Crystal, Symmetry, System, Functional, Remark, Energy of substitution [eV]
indium(I) bromide (InBr), Cmcm, "substitutional lead on the indium site (PbIn), 1 in 12", LAK, doubtful: it includes the strain energy of another functional's geometry, 1.35
GeSi5, C2/m, "substitutional antimony on the silicon site (SbSi) (site 2 of 5), 1 in 30", GGA-PBE, doubtful: it includes the strain energy of another functional's geometry, 0.88
In2GaSb3, P3m1, "substitutional hafnium on the indium site (HfIn) (site 2 of 2), 1 in 8", LDA, doubtful: it includes the strain energy of another functional's geometry, 1.39
β-Si3N4, P63/m, "Ge substituting for N (site 1 of 2), 1 in 16", GGA-PBEsol, doubtful, 6.87
zinc-blende GaN, F-43m, "Se substituting for N, 1 in 16", SevenNet-0+D3(BJ) (machine-learned potential), -, 2.80
Zr4PtPd3Si4, Pm, "substitutional scandium on the zirconium site (ScZr) (site 2 of 4), 1 in 8", LDA, doubtful: it includes the strain energy of another functional's geometry, 0.11
filled skutterudite LaOs4P12, -, "substitutional antimony on the phosphorus site (SbP), 1 in 24", GGA-PBE, doubtful: it includes the strain energy of another functional's geometry, 1.81
ZnS, Cm, "I substituting for S (site 4 of 5), 1 in 15", vdW-DF-cx, doubtful: it includes the strain energy of another functional's geometry, 2.63
IrCo2NiAl4, P4/mmm, "Fe substituting for Ni, 1 in 4", PET-OMat-S (machine-learned potential), -, 0.46
Sc2InGaO6, R3, "Al substituting for Ga, 1 in 4", GGA-PBEsol, -, -2.81
Ca2NiH4, Cmmm, "substitutional cadmium on the calcium site (CdCa), 1 in 8", GGA-PBE, doubtful: it includes the strain energy of another functional's geometry, 1.27
ThIr3B2, P6/mmm, "Ru substituting for Ir, 1 in 18", GGA-PBEsol, -, 0.24
ordered GaAs0.5Sb0.5, R3m, "substitutional tellurium on the antimony site (TeSb) (site 2 of 2), 1 in 8", PET-OMat-S (machine-learned potential), -, -0.18
ordered ThAs0.25P0.75, Im-3m, "substitutional germanium on the arsenic site (GeAs), 1 in 4", GGA-PBEsol, -, 1.36
HfSnSi2O8, I-4m2, "substitutional antimony on the tin site (SbSn), 1 in 4", GGA-PBEsol, doubtful: it includes the strain energy of another functional's geometry, 1.66
tungsten diselenide (WSe2), -, "substitutional arsenic on the selenium site (AsSe) in a sheet, 1 in 24", GGA-PBEsol, doubtful, 1.65
InGaO3, R-3, "substitutional tin on the gallium site (SnGa), 1 in 8", vdW-DF-C09, doubtful: it includes the strain energy of another functional's geometry, 1.37
PtSTe, Cm, "substitutional arsenic on the tellurium site (AsTe) (site 2 of 3), 1 in 12", r²SCAN, doubtful: it includes the strain energy of another functional's geometry, -0.05
Ta2AgAl5, P4/mmm, "substitutional lead on the silver site (PbAg), 1 in 4", revPBE, doubtful: it includes the strain energy of another functional's geometry, 0.09
LaYAl2O6, R32, "Hf substituting for La, 1 in 4", SevenNet-l3i5 (machine-learned potential), -, 2.57
GeSi3, P-4m2, "B substituting for Si (next to 4 Si), 1 in 24", r²SCAN, doubtful, 0.67
ordered PtGe0.25Si0.75, Pm, "substitutional copper on the silicon site (CuSi) (site 3 of 3), 1 in 12", GGA-PBE, -, 0.29
Hf5NbC6, P-3m1, "substitutional tantalum on the niobium site (TaNb), 1 in 4", r2SCAN+D3(BJ), -, -0.21
Ga2AlP2As, P3m1, "substitutional tellurium on the arsenic site (TeAs), 1 in 4", PET-OMat-S (machine-learned potential), -, 0.67